Calculated properties

With r²SCAN ΔSCF on r²SCAN+rVV10 geometries, we obtain for a surface Hf atom (bonded to 6 O; 1.1 Å below the surface's top heavy atom; one of 4 alike) of bare m-HfO₂(001) surface (remark: its lab check passed, but had no case like this; the surface is metastable, as it has a lower form; less sure for a transition metal in a compound) a XPS chemical shift of Hf 4f7/2 from the substrate component of -0.14 eV, an initial-state contribution to the substrate-referenced hafnium 4f7/2 binding-energy shift of -0.33 eV and a ΔBE_final(Hf 4f7/2) vs. substrate peak of 0.19 eV.